Computed values

HfSnO₄ in P2₁/c, #14 by r2SCAN meta-GGA -> mean distance from Hf to its 6 nearest neighbours 2.080 Å
cubic perovskite potassium tin iodide by LAK (remark: doubtful: it includes the strain energy of another functional's geometry) -> formation energy -1.03 eV per atom
Hf₂SeTe₃ in P3m1, #156 by PBE+D3(BJ) -> density of states within about 0.4 eV of the Fermi level 0.264 states/eV per atom
TiPtSi₂ in Pmn2₁, #31 by optB88-vdW -> density of states within about 0.4 eV of the Fermi level 0.417 states/eV per atom
Ti₂SiPb in Pmmm, #47 by PET-MAD-S 1.6 (machine-learned potential) (remark: doubtful: the cell's symmetry or starting geometry may have kept it from a lower structure) -> formation energy -0.09 eV per atom
CaFeO2 in P4/mmm by r2SCAN meta-GGA -> density of states within about 0.4 eV of the Fermi level 0.313 states/eV per atom, spin polarisation near the Fermi level -64.24 %, largest spin moment on one atom 3.248 μB
TiSiC₂ in P6₃mc, #186 by MS2 (remark: doubtful) -> hole mass (harmonic mean over directions) 1.702 m_e
Ag2Cu2NiPdSn2 in Pm, 2 + 2 superlattice by DFT (PBEsol) -> density 10.09 g/cm³, mean distance to the nearest neighbour 2.696 Å, lattice constant a 5.531 Å, lattice constant b 4.462 Å, lattice constant c 9.940 Å, β of the conventional cell 90.66 °
TiAlW₄ in Cmme, #67, 2 + 2 superlattice by DFT (PBE) -> formation energy 0.00 eV per atom
Pb₂Si₂CGe₃ in Pmm2, #25 by DFT (PBEsol) -> density of states within about 0.4 eV of the Fermi level 0.301 states/eV per atom
Sn2S2TeSe in P3m1, 1 + 1 superlattice by PBE+D3(BJ) -> elastic constant C33 31.43 GPa, elastic constant C44 9.39 GPa
AlCdC2Ni6 in P4/mmm, 2 + 2 superlattice by DFT (PBEsol) -> calculated band gap 0.00 eV